[PBEsol] indium telluride In3Te in R-3m: formation enthalpy = -0.1 eV per atom
[MS1] intermetallic YScPdCu in F-43m: formation enthalpy = -0.6 eV per atom
[LDA] magnesium platinum silicide MgPtSi in P4/nmm: formation enthalpy = -0.5 eV per atom
[r²SCAN+D3(BJ)] Sn2SSe2Te in P3m1: formation enthalpy = -0.4 eV per atom
[AM05] intermetallic CuSn in P21/m (remark: doubtful: it includes the strain energy of another functional's geometry): formation enthalpy = 0.0 eV per atom
[LAK] Ta3CN2 in Amm2 (remark: doubtful: it includes the strain energy of another functional's geometry): formation enthalpy = -1.0 eV per atom
[PBEsol] calcium vanadium oxide Ca2V2O7 in P-1: formation enthalpy = -2.8 eV per atom; vs measured: formation enthalpy -3088.6 kJ/mol (298 K)
[r²SCAN+SOC] intermetallic WTaMo4 in Cmmm: formation enthalpy = -0.1 eV per atom
[LDA] Zn5S2Se3 in Imm2 (remark: doubtful: it includes the strain energy of another functional's geometry): formation enthalpy = -0.7 eV per atom
[SCAN] Ga4N3P in I-42m (remark: doubtful: it includes the strain energy of another functional's geometry): formation enthalpy = -0.4 eV per atom
[PBEsol] CaSnS2 in P4/nmm, started as P21/m: formation enthalpy = -1.3 eV per atom
[r2SCAN] HgBe2SSe2 in P3m1: formation enthalpy = -0.6 eV per atom
[rev-vdW-DF2] strontium lanthanum tantalum oxide Sr2LaTaO6 in R-3 (remark: doubtful: it includes the strain energy of another functional's geometry): formation enthalpy = -3.3 eV per atom
[PBEsol] tungsten titanium silicide WTiSi2 in Imm2: formation enthalpy = -0.4 eV per atom
[RPA@r²SCAN] TeO2 in C2 (remark: doubtful: it includes the strain energy of another functional's geometry): formation enthalpy = -1.0 eV per atom; vs measured: TeO2 (P41212): formation enthalpy -77.58 kcal/mol, or -1.121 eV/atom (291 K)
[RPA@PBEsol] Cu3Pd in R-3m (remark: doubtful: it includes the strain energy of another functional's geometry): formation enthalpy = 0.0 eV per atom